Computed values

When tetragonal ordered LaAu2Ga1.5Al0.5 [P-4m2, tetragonal] is calculated with r2SCAN, the lanthanum 5d density of states at the Fermi energy per eV per lanthanum atom is 0.99, the lanthanum 4f density of states at the Fermi energy per eV per lanthanum atom is 0.11, the gold 5d density of states at the Fermi energy per eV per gold atom is 0.12, the gallium 4s density of states at the Fermi energy per eV per gallium atom is 0.049, the gallium 4p density of states at the Fermi energy per eV per gallium atom is 0.55 and the aluminum 3p density of states at the Fermi energy per eV per aluminum atom is 0.39. When BaMg3Zn [P63/mmc] is calculated with r2SCAN, the barium 5d density of states at the Fermi energy per eV per barium atom is 1.66 and the zinc 3d density of states at the Fermi energy per eV per zinc atom is 0.005.